{"formula": "magnesium monoxide", "case": "B-for-Mg substitution adjacent to a Li-for-Mg substitution, charge +1, spin 1/2, about Cs symmetry, nucleus: Mg with 6 O at 2.00 to 2.20 Å, 2.2 Å from the atom with the most spin", "xc": "DD-PBE0 on HSE06 geometries", "remark": "HSE06, which gave the structure, may spread the hole too far; the isotropic part lacks core polarization", "isotropic ²⁵Mg hyperfine coupling a [MHz]": 5.77, "axial ²⁵Mg hyperfine coupling b (A∥ = a + 2b) [MHz]": -0.96}